1. diamond (C), nickel on a lattice site, chemical potentials referenced to the elemental phases: r²SCAN with HSE06 band edges (remark: not checked against measurements) formation energy with the Fermi level at midgap 7.76 eV, preferred defect charge q with the electron chemical potential at mid-gap 0.00 e
2. cubic Y2O3 in Ia-3, #206, yttrium-site cerium, Wyckoff 8a site with 6 O neighbours, mean distance 2.28 Å, chemical potentials set to the elemental phases: HSE06 hybrid DFT (remark: a hybrid suits this metal reservoir poorly; not checked against measurements) formation energy with the Fermi level at midgap -0.42 eV, preferred defect charge q with the electron chemical potential at mid-gap 1 e, formation energy at the VBM for charge state +1 -3.24 eV, formation energy at the VBM for charge state 0 -0.13 eV, formation energy at the VBM for charge state -1 5.24 eV
3. beta-Si3N4, silicon-site erbium, chemical potentials referenced to the elemental phases: HSE06 hybrid DFT (remark: the guest's 4f shell is frozen; not checked against measurements) formation energy with the Fermi level at midgap 1.62 eV, preferred defect charge q with the electron chemical potential at mid-gap -1 e, formation energy at the VBM for charge state 0 3.88 eV, formation energy at the VBM for charge state -1 4.50 eV
4. A-type La2O3, tungsten in an interstitial position, chemical potentials referenced to the elemental phases: rev-vdW-DF2 with HSE06 band edges (remark: a lower state may be missing; not checked against measurements) formation energy with the Fermi level at midgap 4.13 eV, preferred defect charge q with the electron chemical potential at mid-gap 3 e
5. ceria (CeO2), cerium-site arsenic, chemical potentials referenced to the elemental phases: r²SCAN with HSE06 band edges (remark: not checked against measurements) formation energy with the Fermi level at midgap 8.05 eV, preferred defect charge q with the electron chemical potential at mid-gap 1 e
6. ferroelectric LiTaO3 in R3c, #161, fluorine in an interstitial position, chemical potentials referenced to the elemental phases: rev-vdW-DF2 with HSE06 band edges (remark: a lower state may be missing; not checked against measurements) formation energy with the Fermi level at midgap -0.48 eV, preferred defect charge q with the electron chemical potential at mid-gap -1 e
7. 3C-SiC in F-43m, #216, carbon-site potassium, chemical potentials referenced to the elemental phases: rev-vdW-DF2 with HSE06 band edges (remark: not converged with the cell's size; an unsure finite-size correction; not checked against measurements) formation energy with the Fermi level at midgap 9.53 eV, preferred defect charge q with the electron chemical potential at mid-gap 3 e
8. zinc blende AlAs, aluminum-site beryllium, chemical potentials referenced to the elemental phases: r²SCAN with HSE06 band edges (remark: not checked against measurements) formation energy with the Fermi level at midgap 0.96 eV, preferred defect charge q with the electron chemical potential at mid-gap -1 e